Computed values

Calculations on AgCuZn2 [P4/mmm] with HSE03 yield a density of states N(E) averaged over approximately E_F ± 0.2 eV of 0.203 states/eV per atom and a ⟨v_F⟩ of 13.50 10⁵ m/s.
With WC, we obtain for tetragonal In₂Sc₂Zr [I4/mmm, tetragonal] a density of states N(E) averaged over approximately E_F ± 0.2 eV of 1.104 states/eV per atom.
Calculations on orthorhombic Nb₂PtSi₂ [Immm, orthorhombic] with HSE06 yield an E_form of -0.86 eV per atom.
Calculations on hexagonal ordered Ba₀.₅Ca₀.₅Se [P6₃/mmc, hexagonal] with r²SCAN yield an E_form of -2.30 eV per atom.